DFT results

DFT-r2SCAN gives InN (P63mc) with Ge on 6.25% of the In sites (2.0×10²¹ cm⁻³) (periodic array of neutral dopants, at the undoped r2SCAN lattice, no spin-orbit coupling) (remark: not checked against measurements) a shift of the valence band edge on doping (aligned at the host's cores) of -0.042 eV, a spectral weight kept by the valence band edge of 84 % and a share of the valence band edge on Ge of 0.2 %.